DFT results

BaPbW2O8 (I-4)
functional: r²SCAN
volume per atom: 16 Å³ per atom

tetragonal Co2Pd2Be3Al (P4/mmm)
functional: r²SCAN
volume per atom: 11 Å³ per atom

monoclinic Hg2As3Br (C2/c)
functional: HSE
volume per atom: 26 Å³ per atom

tetragonal BaPdH2 (P4/mbm)
functional: r²SCAN
volume per atom: 16 Å³ per atom